First-principles data

RPBE on rescaled r2SCAN geometries (VASP) run on aluminum (Fm3̄m), interstitial B atom at a coherent twin interface on the (111) plane, with respect to its lowest-energy site in the bulk (remark: not checked against measurements) finished: segregation energy at a site with 6 aluminum neighbours, 1.2 Å from the fault centre = -0.236 eV
r2SCAN (VASP) run on silicon (P6₃/mmc), interstitial Li at the I3-type (T2) stacking fault on the (0001) plane, charge state +1, relative to its most stable bulk site (remark: not checked against measurements) finished: segregation energy at a site with 6 silicon neighbours, 0.0 Å from the fault centre = 0.015 eV, segregation energy at a site with 4 silicon neighbours, 2.8 Å from the fault centre = 0.126 eV, segregation energy at a site with 4 silicon neighbours, 3.5 Å from the fault centre = 0.126 eV, segregation energy at a site with 6 silicon neighbours, 12.6 Å from the fault centre = 0.000 eV
RPBE on rescaled PBEsol geometries run on copper (Fm3̄m), Bi impurity on the (100) surface, non-reconstructed (9 1̄ 1) slab, steps ∥ [011], 11.4 Å terraces, 7.6 Å of step per Bi atom, E = 0 for Bi occupying a first-layer Cu lattice site at the terrace center (remark: not checked against measurements) finished: substitutional site energy at a step-edge Cu position = -0.15 eV, site energy as a step-attached adatom (extra Cu atom referenced to the bulk) = -0.07 eV, site energy of the solute adsorbed on the terrace, with a bulk reservoir for the extra copper atom = 0.16 eV
r2SCAN (VASP) run on cadmium selenide (P6₃mc), In solute atom at an Cd lattice site near the I2 SF on (0001), charge q = +1, vs. the same site in the bulk on the polar fault's lower-energy side (remark: not checked against measurements; uncertain by about 0.01 eV from the potential step across the fault) finished: relative energy of the site with local cubic stacking 0.4 Å from the fault midplane on the cation-face side = 0.026 eV, E_site (cubic stacking, 3.1 Å from the fault midplane toward the anion face) = 0.003 eV, site energy at 4.0 Å from the fault center toward the cation face (hexagonal stacking) = 0.047 eV, site energy at 11.1 Å from the fault center toward the cation face (hexagonal stacking) = 0.051 eV
RPBE on rescaled PBEsol geometries run on molybdenum (Im3̄m), Zn impurity on the (110) surface, non-reconstructed (5 4 1̄) slab, steps ∥ [11̄1], 11.5 Å terraces, 8.1 Å of step per Zn atom, E = 0 for Zn occupying a first-layer Mo lattice site at the terrace center (remark: not checked against measurements) finished: substitutional site energy at a step-edge Mo position = -0.24 eV, substitutional site energy at a surface-layer Mo position at the step bottom = 0.72 eV, site energy as a step-attached adatom (extra Mo atom referenced to the bulk) = -0.22 eV, site energy of the solute adsorbed on the terrace, with a bulk reservoir for the extra molybdenum atom = 0.31 eV